With r2SCAN, we obtain for orthorhombic AgGaO$_2$ (silver gallium oxide) in Pna2$_1$, #33 a lattice thermal conductivity in its best direction at 300 K by the Boltzmann equation in r2SCAN of 1.03 W/(m K).

Calculations on cubic Ca$_4$InPb$_3$ in Im$\bar{3}$m, #229 with r2SCAN yield a formation energy of -0.62 eV/atom.

Calculations on trigonal Se$_3$S in P3$_1$21, #152 (temperature: 300) with r²SCAN+rVV10 yield a lattice thermal conductivity in its best direction at 300 K by the Boltzmann equation in r2SCAN of 3.06 W/(m K), a mean lattice thermal conductivity with one isotope of each element at 300 K by the Boltzmann equation in r2SCAN of 1.50 W/(m K), a share of the heat-carrying phonons' scattering that is by four-phonon collisions at 300 K by the Boltzmann equation in r2SCAN of 10.0 %, a free path beyond which half of the heat is carried at 300 K by the Boltzmann equation in r2SCAN of 11.3 nm, a lattice thermal conductivity along a at 300 K by the Boltzmann equation in r2SCAN of 0.70 W/(m K) and a lattice thermal conductivity along b at 300 K by the Boltzmann equation in r2SCAN of 0.70 W/(m K).

Calculations on Zn2InNS2 in Imm2 with r²SCAN+rVV10 yield a formation energy of -0.66 eV/atom.

With r2SCAN, we obtain for LaAgSe2 in P21/c a density of 6.60 g/cm³, an energy above competing phases of -13 meV/atom and a cohesive energy of 4.50 eV/atom.

With HSE06, we obtain for monoclinic BaCa$_4$Ge$_2$N$_6$ in C2/m, #12 a calculated band gap of 3.26 eV.

Calculations on orthorhombic CsDySb$_2$Te$_5$ in Pnma, #62 (temperature: 300) with Boltzmann equation in r²SCAN yield a mean lattice thermal conductivity at 300 K by the Boltzmann equation in r2SCAN of 0.42 W/(m K), a lattice thermal conductivity in its worst direction at 300 K by the Boltzmann equation in r2SCAN of 0.24 W/(m K), a ratio of the best direction's lattice thermal conductivity to the worst's at 300 K by the Boltzmann equation in r2SCAN of 3.11, a mean width of the phonons, as a share of their frequency, at 300 K by the Boltzmann equation in r2SCAN of 7.60 % and a share of the lattice thermal conductivity that is tunnelling between modes at 300 K by the Boltzmann equation in r2SCAN of 47.00 %.

Calculations on monoclinic PaUTi in C2/m, #12 with r2SCAN yield a shear modulus of 94 GPa and a Young's modulus of 214 GPa.

Calculations on monoclinic Na$_2$CuTiO$_4$ in C2/c, #15 with r²SCAN+U (remark: without LO-TO splitting) yield a highest zone-center phonon frequency of 682 cm-1.

With r²SCANh, we obtain for rhombohedral CrKr$_2$F$_{10}$ in R$\bar{3}$m, #166 a volume of 18.6 Å³/atom.

Calculations on trigonal HgGe$_4$Te$_5$ in P3m1, #156 with r²SCAN+rVV10 yield a volume of 28.2 Å³/atom.

With r²SCAN+rVV10, we obtain for MgSb2I2 in P-3m1 a shear modulus of 12 GPa and a Young's modulus of 30 GPa.

With HSE06, we obtain for orthorhombic NiPd$_2$O$_3$ in Cccm, #66 (temperature: 300) a share of the heat-carrying phonons' scattering that is by four-phonon collisions at 300 K by the Boltzmann equation in HSE06 of 14.8 %, a free path beyond which half of the heat is carried at 300 K by the Boltzmann equation in HSE06 of 181.0 nm and a rise in the lattice thermal conductivity in HSE06 at 300 K with one isotope of each element of 7.6 %.

Calculations on the (110) surface of ZnBe26O27 in F-43m with r2SCAN yield a surface energy of 1.53 J/m2.

With the Bethe-Salpeter equation for an X-ray absorption spectrum (on r²SCAN's bands), we obtain for alpha-nitrogen trifluoride a cross-section at the first peak of the N K edge by the Bethe-Salpeter equation of 24.3 Mb.

Calculations on orthorhombic YTiTaO$_6$ (yttrium titanium tantalate) in Pna2$_1$, #33 with r2SCAN yield an electronic permittivity of 5.13, a lowest optical vibration at Γ of 64 cm⁻¹ and a highest vibration at Γ, with the longitudinal shift of 857 cm⁻¹.

With r2SCAN, we obtain for 6H-barium ruthenate a shear modulus of 62 GPa and a Young's modulus of 163 GPa.

Calculations on the monoclinic Pb$_6$ZrO$_8$(41$\bar{1}$) surface in P2$_1$/c, #14 with r2SCAN yield a surface energy of 0.55 J/m2.

Calculations on hexagonal WTc$_3$ in P6$_3$/mmc, #194 with r2SCAN yield a density of 13.51 g/cm³, an energy above competing phases of 141 meV/atom, a cohesive energy of 6.55 eV/atom and a states at Fermi level of 1.16 per eV per atom.

Calculations on ZrAlGe2 in P4/mmm with r2SCAN yield a calculated band gap of 0.00 eV.

Calculations on BiNb5O4 in P4/mmm with r2SCAN yield a net magnetic moment of 0.00 μB/atom.

With r²SCAN+rVV10, we obtain for monoclinic Cs$_2$Ge$_2$Te$_5$ in C2/c, #15 a formation energy of -0.56 eV/atom.

Calculations on hexagonal Ba$_3$La$_2$Ce$_3$O$_{12}$ in P$\bar{6}$2m, #189 with r2SCAN yield a density of 6.24 g/cm³ and a cohesive energy of 6.43 eV/atom.

Calculations on the (201) surface of U2V2C3 in C2/m with r2SCAN yield a surface energy of 2.10 J/m2.